Computed values

ωB97M-V/SMD//B3LYP-D4 with 12 explicit outer waters gives the aqueous equilibrium [La(H2O)9]³⁺ + H2PO4⁻ ⇌ [La(H2PO4)(H2O)8]²⁺ + H2O (ligand, in any protonation state: phosphate) (remark: this method missed its lab check; the method's mean absolute error on like measurements is 1.8 log units) a log stability constant (log₁₀ K) at 25 °C of 1.4 and a standard Gibbs free energy of reaction at 25 °C of -8.0 kJ mol⁻¹.
r2SCAN on r2SCAN+rVV10 geometries predicts that a surface Ir atom (bonded to 9 Ir, and to N of the adsorbate; 0.2 Å above the adsorbate-free surface's top heavy atom; one of 2 alike) beside intact adsorbed Zr(NMe2)4 on bare Ir(111) (coverage 0.98 per nm²) has a ground-state Bader charge of Ir of 0.13 e and a final-state Bader charge of Ir, including the core-hole charge of -0.03 e.
r2SCAN predicts that C (Fd-3m) (strained along the (100) plane normal, no lateral cell relaxation) (remark: past the first instability in r2SCAN) has a relative change in volume ΔV/V0 under 33% tensile strain of 33.0 %, a relative change in volume ΔV/V0 under 36% tensile strain of 36.0 %, a relative change in volume ΔV/V0 under 39% tensile strain of 39.0 %, a relative change in volume ΔV/V0 under 42% tensile strain of 42.0 % and a relative change in volume ΔV/V0 under 45% tensile strain of 45.0 %.
r2SCAN+SOC + Boltzmann transport with a constant relaxation time gives Au1 Cd3 (P63cm) (r²SCAN geometry) (remark: the same calculation in r2SCAN missed its lab check on Hall coefficients for a constant mean free path) a low-field Hall coefficient R0 for H ∥ a at T = 295 K of 1.55 ×10⁻¹⁰ m³/C, a low-field ordinary Hall coeff. (295 K, B ∥ c, n-type negative) of 0.450 ×10⁻¹⁰ m³/C and an ordinary ⟨RH⟩ (295 K, B → 0, orientation average) of 1.18 ×10⁻¹⁰ m³/C.